formula; space group; case; method; remark; result
NbMo3Se6Te2; P1; Sb substituting for Se (site 1 of 6), 1 in 12; r²SCAN+D3(BJ); -; "a 3.396 angstrom; unit cell dimension b 5.911 angstrom; lattice parameter c 13.71 angstrom; ⟨d⟩ from the doped site to its 3 NNs 2.740 angstrom; relative change in volume per atom 0.150 %"
Eu2SO6; C2/c; neutral O vacancy (site 3 of 3), 36-atom cell; HSE06; -; "density of states N(E) averaged over approximately EF ± 0.4 eV 0.240 states/eV per atom; spin polarization ratio near the Fermi energy 100 %; cell spin magnetic moment 50 μ_B; maximum local spin moment 6.275 μ_B"
Sr-Pd-Au-Zn compound Sr4PdAu3Zn4; Pm, #6; -; PBEsol; -; calculated Eg 0.00 eV
Cu-Au-Sn compound Cu2Au3Sn; P1, #1; -; r2SCAN; doubtful: the cell and its end members may not have kept one structure; energy of mixing ΔE_mix (reference states: Au5Sn and Cu5Sn, both in space group R32) -11.17 meV/atom
VMoRu; P4/nmm; (101) surface, 11.5 Å film; SOGGA; -; WF 4.00 eV
Mn-Co compound MnCo2; Fd-3m, #227; -; PBEsol; -; a 6.533 angstrom
β-Cl3CrRb; -; (100) slab, 6.0 Å film; HSE06; not the ground state; CBM depth below vacuum 1.93 eV
zirconium carbide Zr3C2; R-3m, #166; (11-20) slab, 9.9 Å film; LDA; doubtful: it includes the strain energy of another functional's geometry; surface energy γ 2.81 J/m^2
La3CoBi; I4/mcm; As substituting for Bi, 1 in 6; HSE06; -; energy of substitution 0.02 eV
calcium lanthanum aluminum nitride Ca2LaAlN; P2/m, #10; Zn_Al, 1 in 6; r2SCAN; -; "a 4.935 angstrom; unit cell dimension b 4.933 angstrom; lattice parameter c 5.027 angstrom; ⟨d⟩ from the doped site to its 12 NNs 3.548 angstrom; relative change in volume per atom -0.148 %"
Sr-Pt compound Sr3Pt; R-3c, #167; -; MACE-MPA-0 (machine-learned potential); -; V/N 43.1 Å³ per atom
nickel bismuth selenide NiBiSe; P2_13, #198; -; HSE06; doubtful: it includes the strain energy of another functional's geometry; heat of formation -0.28 eV per atom
La2OSe2; Cmcm, #63; -; r2SCAN; doubtful; mh* (harmonic average over directions) 0.723 m0
As2CsO8Ta; C2/m, #12; -; r²SCAN+rVV10; doubtful; mh* (harmonic average over directions) 2.269 m0
Al6AsSb5; C2, #5; P_Sb (site 2 of 3), 1 in 20; r2SCAN; -; "a 13.56 angstrom; unit cell dimension b 6.060 angstrom; lattice parameter c 8.571 angstrom; ⟨d⟩ from the doped site to its 4 NNs 2.442 angstrom; relative change in volume per atom -1.443 %"
Heusler AlHfPd2; Fm-3m, #225; -; r2SCAN; -; V/N 16.2 Å³ per atom